DFT results

ZrSi2O6 [C2] | GGA-PBE | average nearest-neighbor distance at the 4-coordinate Zr site: 1.962 Å